ordered Sc0.5In0.5N in Pmn21, No. 31 by DFT-r2SCAN -> reciprocal of the direction-averaged inverse hole effective mass 1.083 m0
La2ScSbTe6 in Cm, No. 8 by r2SCAN+D3(BJ)-ATM (remark: doubtful) -> reciprocal of the direction-averaged inverse hole effective mass 1.127 m0